crystal	functional	n-type doping limit below the conduction-band bottom [eV]	p-type doping limit above the valence-band top [eV]
orthorhombic perovskite CaZrO3	the study of doping limits (r2SCAN, against HSE06's band edges)	0.23	1.75